## CoRu [R-3m], on the lattice of CoFe
PBEsol results
remark: doubtful
electronic DOS in a window of about ±0.2 eV centered on the Fermi energy: 1.150 states/eV per atom

## BiSb3Te6, sheet, +1% biaxial strain in its plane
LAK results
VBM depth below vacuum: 5.03 eV

## cadmium gallium oxide (CdGa₂O₄) [Cc]
PBE results
hole effective mass (harmonic mean over directions): 0.865 m_e

## BaMg₂Pb [P4/mmm]
PET-MAD-S 1.6 (machine-learned potential) results
lowest optical phonon frequency at Γ (imaginary shown as negative): 72.52 cm^-1